First-principles data

formula, case, theory, remark, result
"AlN(10-10), with one F on each top Al and one H on each top N", "surface F atom (bonded to Al, and to Hf of the adsorbate; accepting an H bond from N; level with the adsorbate-free surface's top heavy atom; one of 2 alike) beside intact adsorbed Hf(NMe2)4, coverage 1.08 per nm²", r2SCAN on r2SCAN+rVV10 geometries, -, "Bader atomic charge q(F) in the electronic ground state -0.87 e; Bader charge on F in the core-hole state, including the charge of the hole -0.08 e; range of initial-state F 1s core-level shifts among like atoms (max − min) 0.12 eV"
"Si0.5Ge0.5(100)-p(2×2) (clean, asymmetric-dimer model)", "F atom (bonded to Si of the surface) of reacted NF3 (split into FN (on Ge and Si), F (on Si) and F (on Ge)), 0.82 nm⁻² coverage", r2SCAN on r2SCAN+rVV10 geometries, one random arrangement of the alloy; other products may be lower, "Bader atomic charge q(F) in the electronic ground state -0.85 e; Bader charge on F in the core-hole state, including the charge of the hole -0.05 e; adsorbate Bader electron gain in the core-hole state (overstates charge transfer) 0.20"